r2SCAN meta-GGA gives half-Heusler ZrPdGe a bulk modulus of 142 GPa. r2SCAN+U gives MnP2O7 (space group P63/m) a bulk modulus of 81 GPa. r2SCAN+U predicts that CaLaFeWO6 (space group Pc) has a bulk modulus of 151 GPa. r2SCAN meta-GGA gives Ti3Ni4As4 (space group P-43m) a bulk modulus of 143 GPa. r2SCAN meta-GGA predicts that half-Heusler LiMgSb (space group F-43m) has a bulk modulus of 38 GPa. r2SCAN meta-GGA predicts that FeCo4 (space group I4/m) has a bulk modulus of 204 GPa. r2SCAN+rVV10 gives Ag2GaBSe4 (space group P1) a bulk modulus of 58 GPa. r2SCAN+U predicts that Ni2Ge3O8 (space group P21/c) has a bulk modulus of 120 GPa.